Calculated properties

When a surface Al atom (bonded to 3 O, and to Cl of the adsorbate; 0.5 Å above the adsorbate-free surface's top heavy atom; one of 2 alike) beside reacted SiCl2 (split into Si (on O) and 2 × Cl (on Al)) on bare, unpassivated (0001) surface of the α polymorph of Al2O3 (θ = 0.73 nm⁻²) is calculated with PBEsol ΔSCF on r2SCAN+rVV10 geometries (remark: its lab check passed, but had no case like this; other products may be lower), the core-level Al 2p3/2 binding-energy shift (relative to the substrate's own line) is -0.23 eV.
We ran r2SCAN ΔSCF on r2SCAN+rVV10 geometries on a surface Al atom (bonded to 3 N, and to N of the adsorbate; level with the adsorbate-free surface's top heavy atom) beside intact adsorbed Hf(NMe2)4 on bare AlN(10-10) (coverage 0.59 per nm²) (remark: its lab check passed, but had no case like this; partly dissociated, with a bond stretched by over 18%) and found that its core-level Al 2p3/2 binding-energy shift (relative to the substrate's own line) is 0.57 eV, its initial-state part of the Al 2p3/2 shift (relative to the substrate's own line) is 0.53 eV and its final-state (screening) part of the Al 2p3/2 shift (relative to the substrate's own line) is 0.04 eV.